Formula; Case; Functional; Remark; Desorption energy of the volatile etch product [eV]
amorphous AlOF (a-AlOF); reaction Al(hfac)2* + F* → Al vacancy + AlF(hfac)2(g) at a top Al atom (originally bonded to 4 F and 2 O), in a rebuilt form of the surface, 1.39 nm² cell; ωB97M-V//r2SCAN+rVV10; "not checked against measurements; a state may be metastable; one site of one small amorphous model"; 4.24
Cu(111) with one atom added on the surface; reaction CuCl(PF3)* → CuCl(PF3)(g) at the added Cu atom (originally bonded to 3 Cu), 1.37 nm² cell; rev-vdW-DF2//r2SCAN+rVV10; not checked against measurements; 1.52
CuCl₂ surface with (001) orientation; reaction Cu(dmae)2* → Cu vacancy + Cu(dmae)2(g) (dmae = 2-dimethylaminoethoxide) at a top Cu atom (originally bonded to 4 Cl), 1.67 nm² cell; HSE06-D3(BJ)//r2SCAN+rVV10; "not checked against measurements; a ligand is more a radical than an anion; a lower magnetic state may exist; a state may be metastable; its electronic state is in doubt"; 2.61
hexacoordinate site on the (011̄2) face of GaF₃; reaction Ga(hfac)2* + F* → Ga vacancy + GaF(hfac)2(g) at a top Ga atom (originally bonded to 6 F), 2.01 nm² cell; HSE06-D3(BJ)//r2SCAN+rVV10; "not checked against measurements; a state may be metastable"; 3.40
δ-ZnCl₂ cut to expose its (100) plane; reaction Zn(CH3CN)2* + 2 Cl* → Zn vacancy + ZnCl2(CH3CN)2(g) at a top Zn atom (originally bonded to 4 Cl), 1.82 nm² cell; HSE06-D3(BJ)//r2SCAN+rVV10; "not checked against measurements; a state may be metastable"; 2.34
amorphous Al2O3 with 7.2 F per nm²; reaction Al(NMe2)* + 2 F* → Al vacancy + AlF2(NMe2)(g) at a top Al atom (originally bonded to 2 O and 2 F), 1.11 nm² cell; HSE06-D3(BJ)//r2SCAN+rVV10; "not checked against measurements; one patch of a glass that a learned potential made; the surface is metastable, as it has a lower form"; 3.17
MgCl₂ surface with (101̄4) orientation; reaction Mg(en)* + 2 Cl* → Mg vacancy + MgCl2(en)(g) (en = ethylenediamine) at a top Mg atom (originally bonded to 5 Cl), 1.56 nm² cell; HSE06-D3(BJ)//r2SCAN+rVV10; not checked against measurements; 3.11
fluorinated bixbyite In₂O₃(111) with 3.4 F/nm²; reaction In(NMe2)* + 2 F* → In vacancy + InF2(NMe2)(g) at a top In atom (originally bonded to 3 O and 3 F), 1.78 nm² cell; rev-vdW-DF2//r2SCAN+rVV10; not checked against measurements; 5.13